compound; space group; system; method; remark; isotropic part of the zinc-67 hyperfine coupling [MHz]; ⁶⁷Zn dipolar hyperfine coupling T (A∥ = a_iso + 2T) [MHz]
wurtzite ZnO; P6₃mc; pair made of silver substituting for zinc and a zinc vacancy, charge -2, spin 1/2, about Cs symmetry, nucleus: Zn with 4 O at 1.89 to 1.99 Å, 3.19 Å from the atom with the most spin, mean of 2 alike; DD-PBE0 on HSE06 geometries; the isotropic part lacks core polarization; -7.28; -0.83